Calculated properties

MgBrCl in P21/m by r2SCAN+rVV10 → calculated direct gap E_g^dir 5.47 eV
RbNaPbF6 in P312 by DFT-HSE06 → calculated direct gap E_g^dir 5.84 eV, calculated band gap including spin-orbit coupling 5.84 eV, calculated direct band gap with SOC 5.84 eV